- MoYSi (space group Pnma): r2SCAN average Bader volume of Y 15.1 Å3, average Bader volume of Mo 20.3 Å3, average Bader volume of Si 22.1 Å3
- Sr4MgRh3O12 (space group Im-3m): r2SCAN average Bader volume of Sr 15.9 Å3, average Bader volume of Mg 4.3 Å3, average Bader volume of Rh 9.8 Å3, average Bader volume of O 12.2 Å3
- V2Hf (space group I4122): r2SCAN average Bader volume of Hf 16.9 Å3, average Bader volume of V 16.7 Å3
- Fe2Cs3Br9 (space group P63/mmc): r2SCAN+U+rVV10 average Bader volume of Cs 36.9 Å3, average Bader volume of Fe 10.4 Å3, average Bader volume of Br 36.1 Å3
- ScRb2Se3 (space group Cmcm): r2SCAN+rVV10 average Bader volume of Rb 29.6 Å3, average Bader volume of Sc 11.5 Å3, average Bader volume of Se 41.2 Å3
- HgLa2O2S2 (space group P42/nmc): r2SCAN average Bader volume of La 19.5 Å3, average Bader volume of Hg 24.4 Å3, average Bader volume of O 12.9 Å3, average Bader volume of S 28.1 Å3
- Pt5Ca2Si3 (space group Ibam): r2SCAN average Bader volume of Ca 12.8 Å3, average Bader volume of Pt 23.9 Å3, average Bader volume of Si 11.1 Å3
- In2Ni9Mo (space group P4/mmm): r2SCAN average Bader volume of Mo 12.8 Å3, average Bader volume of Ni 11.7 Å3, average Bader volume of In 14.1 Å3
- Al2Sr3Ge3 (space group Cmcm): r2SCAN average Bader volume of Sr 21.2 Å3, average Bader volume of Al 13.4 Å3, average Bader volume of Ge 38.7 Å3
- Ce4Fe3B6 (space group R-3m): r2SCAN average Bader volume of Ce 20.6 Å3, average Bader volume of Fe 16.3 Å3, average Bader volume of B 8.0 Å3
- PaLi3I7 (space group Cm): r2SCAN+rVV10 average Bader volume of Li 4.5 Å3, average Bader volume of Pa 22.5 Å3, average Bader volume of I 53.8 Å3
- AlCo4Ge (space group Pmc21): r2SCAN average Bader volume of Co 12.6 Å3, average Bader volume of Al 5.3 Å3, average Bader volume of Ge 13.2 Å3
- BiY4Sb2Se (space group P2/m): r2SCAN+rVV10 average Bader volume of Y 16.9 Å3, average Bader volume of Bi 42.5 Å3, average Bader volume of Sb 41.6 Å3, average Bader volume of Se 35.3 Å3
- K3Cu3Nb2Se8 (space group C2/c): r2SCAN+rVV10 average Bader volume of K 22.5 Å3, average Bader volume of Cu 14.8 Å3, average Bader volume of Nb 15.0 Å3, average Bader volume of Se 35.8 Å3
- ScYO3 (space group Ibca): r2SCAN average Bader volume of Y 12.6 Å3, average Bader volume of Sc 8.9 Å3, average Bader volume of O 15.2 Å3
- TiPd5Ge (space group P4/mmm): r2SCAN average Bader volume of Ti 9.6 Å3, average Bader volume of Pd 17.0 Å3, average Bader volume of Ge 13.0 Å3
- TcAgKBr6 (space group P-31c): r2SCAN+rVV10 average Bader volume of K 21.8 Å3, average Bader volume of Ag 20.4 Å3, average Bader volume of Tc 13.9 Å3, average Bader volume of Br 37.5 Å3
- TaMnIrAl (space group F-43m): r2SCAN average Bader volume of Ta 12.6 Å3, average Bader volume of Mn 13.4 Å3, average Bader volume of Ir 24.7 Å3, average Bader volume of Al 5.4 Å3
- GaSc8C4 (space group I4/m): r2SCAN average Bader volume of Sc 12.8 Å3, average Bader volume of Ga 41.0 Å3, average Bader volume of C 19.5 Å3
- Hf2SiAs3 (space group P-4m2): r2SCAN average Bader volume of Hf 13.3 Å3, average Bader volume of Si 16.7 Å3, average Bader volume of As 21.7 Å3
- Ti3ZrN (space group Pm-3m): r2SCAN average Bader volume of Zr 21.9 Å3, average Bader volume of Ti 14.0 Å3, average Bader volume of N 12.3 Å3
- Pm2O3 (space group P-3m1): r2SCAN average Bader volume of Pm 16.1 Å3, average Bader volume of O 14.3 Å3
- C18H17N3O (space group P21/m): r2SCAN+rVV10 average Bader volume of C 9.8 Å3, average Bader volume of H 6.4 Å3, average Bader volume of O 20.6 Å3, average Bader volume of N 14.0 Å3
- Zr5Sc2O13 (space group R3): r2SCAN average Bader volume of Sc 8.4 Å3, average Bader volume of Zr 9.9 Å3, average Bader volume of O 12.5 Å3
- TaLa3O7 (space group Cmmm): r2SCAN average Bader volume of La 18.8 Å3, average Bader volume of Ta 9.0 Å3, average Bader volume of O 14.8 Å3
- TiV2Rh (space group F-43m): r2SCAN average Bader volume of Ti 10.0 Å3, average Bader volume of V 12.3 Å3, average Bader volume of Rh 22.0 Å3
- Zn11Zr9Sc4 (space group Cmmm): r2SCAN average Bader volume of Sc 13.2 Å3, average Bader volume of Zr 18.1 Å3, average Bader volume of Zn 21.5 Å3
- CuNbSi2 (space group P4/nmm): r2SCAN average Bader volume of Nb 13.9 Å3, average Bader volume of Cu 11.7 Å3, average Bader volume of Si 15.1 Å3
- CuRb2Cl4 (space group Cmce): r2SCAN+U+rVV10 average Bader volume of Rb 27.8 Å3, average Bader volume of Cu 10.6 Å3, average Bader volume of Cl 30.6 Å3
- Y3Ti2Al9 (space group Immm): r2SCAN average Bader volume of Y 16.9 Å3, average Bader volume of Ti 14.0 Å3, average Bader volume of Al 21.9 Å3
- Ac2CeK3O6 (space group C2/m): r2SCAN+U average Bader volume of K 20.4 Å3, average Bader volume of Ce 18.8 Å3, average Bader volume of Ac 22.8 Å3, average Bader volume of O 17.9 Å3
- LiSr2(CN2)I3 (space group Fd-3m): r2SCAN average Bader volume of Li 4.0 Å3, average Bader volume of Sr 19.3 Å3, average Bader volume of C 6.5 Å3, average Bader volume of N 18.0 Å3, average Bader volume of I 46.6 Å3